Calculated properties

According to r2SCAN meta-GGA, Zr2MgAl (Pmmm) (on the lattice of Zr2ZnAl) has an e-ph coupling constant of 0.530 and an electron mean free path at 300 K of 4.316 nm. At the r2SCAN meta-GGA level, YAuZnIn (F-43m) (lattice parameters set to ScAuZnIn values) shows an e-ph coupling constant of 0.363 and an electron mean free path at 300 K of 11.18 nm. At the DFT (PBEsol) level, Mg2AlSi (Amm2) (lattice parameters set to Mg2GaSi values) shows an e-ph coupling constant of 0.368 and an electron mean free path at 300 K of 14.27 nm. At the r2SCAN meta-GGA level, IrPt3 (Pm-3m) (lattice parameters set to IrRh3 values) shows an e-ph coupling constant of 0.399 and an electron mean free path at 300 K of 7.675 nm. According to DFT (PBEsol), AuIn (P-1) has an e-ph coupling constant of 0.397 and an electron mean free path at 300 K of 14.64 nm. At the r2SCAN meta-GGA level, Mo2Ru3Ag2Rh (Amm2) shows an e-ph coupling constant of 0.528 and an electron mean free path at 300 K of 4.748 nm. At the r2SCAN meta-GGA level, CoAl7 (P2/m) shows an e-ph coupling constant of 0.462 and an electron mean free path at 300 K of 9.533 nm. At the DFT (PBEsol) level, ordered W0.5Mo0.5 (C2/m) shows an e-ph coupling constant of 0.335 and an electron mean free path at 300 K of 14.86 nm. According to r2SCAN meta-GGA, TiNb2 (Fd-3m) (remark: doubtful) has an e-ph coupling constant of 1.703 and an electron mean free path at 300 K of 0.715 nm. According to r2SCAN meta-GGA, PtCd2 (Cmcm) has an e-ph coupling constant of 0.344 and an electron mean free path at 300 K of 13.59 nm. At the r2SCAN meta-GGA level, ScZrGa4 (F-43m) shows an e-ph coupling constant of 0.143 and an electron mean free path at 300 K of 10.64 nm. At the r2SCAN meta-GGA level, Co2CuAl5 (Pm) shows an e-ph coupling constant of 0.204 and an electron mean free path at 300 K of 11.90 nm. According to r2SCAN meta-GGA, AgAl7 (Cmmm) (lattice parameters set to CuAl7 values) has an e-ph coupling constant of 0.368 and an electron mean free path at 300 K of 17.06 nm. At the r2SCAN meta-GGA level, TaWB (Cmcm) shows an e-ph coupling constant of 0.296 and an electron mean free path at 300 K of 14.02 nm. At the r2SCAN meta-GGA level, TaHfMo2P4 (Amm2) shows an e-ph coupling constant of 0.186 and an electron mean free path at 300 K of 10.44 nm. According to r2SCAN meta-GGA, Ru7Cu (Cmm2) has an e-ph coupling constant of 0.557 and an electron mean free path at 300 K of 3.156 nm. At the r2SCAN meta-GGA level, Hf2Zr2CN3 (Pmm2) shows an e-ph coupling constant of 0.654 and an electron mean free path at 300 K of 5.967 nm. According to DFT (PBEsol), antiperovskite Sc3SnC has an e-ph coupling constant of 0.174 and an electron mean free path at 300 K of 8.686 nm. According to r2SCAN meta-GGA, La2GaSi2 (Immm) has an e-ph coupling constant of 0.735 and an electron mean free path at 300 K of 3.374 nm. According to r2SCAN meta-GGA, La2PtAgZn4 (Amm2) has an e-ph coupling constant of 0.556 and an electron mean free path at 300 K of 3.848 nm. At the r2SCAN meta-GGA level, Y4CNS2 (P2/m) shows an e-ph coupling constant of 0.277 and an electron mean free path at 300 K of 10.96 nm. At the DFT (PBEsol) level, TaMo (Fd-3m) shows an e-ph coupling constant of 0.453 and an electron mean free path at 300 K of 11.56 nm. According to r2SCAN meta-GGA, NiGaP (F-43m) has an e-ph coupling constant of 0.404 and an electron mean free path at 300 K of 6.626 nm. According to r2SCAN meta-GGA, LuNi4Al (F-43m) has an e-ph coupling constant of 0.337 and an electron mean free path at 300 K of 4.188 nm.